Computed values

[collision-limit rate theory on ωB97M-V//ωB97X-D3(BJ)] protonolysis reaction YCl3 + CH3CH(CH3)OH → Y(CH3CH(CH3)O)Cl2 + HCl in the gas phase (remark: this method missed its lab check on rates; no saddle was found, and the real rate may be far lower; the pair may be trapped as a complex): upper bound on log10(reaction probability per collision) at 100 °C (high-pressure limit) = -4.3, upper bound on log10(reaction probability per collision) at 200 °C (high-pressure limit) = -3.6, upper bound on log10(reaction probability per collision) at 300 °C (high-pressure limit) = -3.1, upper bound on log10(reaction probability per collision) at 400 °C (high-pressure limit) = -2.8
[collision-limit rate theory on ωB97M-V//ωB97X-D3(BJ)] the gas-phase ligand exchange ScH2Br + AlH3 → ScH3 + AlH2Br (remark: not checked against measurements; no saddle was found, and the real rate may be far lower; the pair may be trapped as a complex): upper bound on log10(reaction probability per collision) at 100 °C (high-pressure limit) = -9.4, upper bound on log10(reaction probability per collision) at 200 °C (high-pressure limit) = -7.5, upper bound on log10(reaction probability per collision) at 300 °C (high-pressure limit) = -6.2, upper bound on log10(reaction probability per collision) at 400 °C (high-pressure limit) = -5.3